Calculations on Au4Ca3SrAs4 (#12) with LDA (remark: doubtful: it includes the strain energy of another functional's geometry) yield an excess enthalpy over a mechanical mixture of P63/mmc SrAuAs and P63/mmc CaAuAs of 3.823 meV/atom.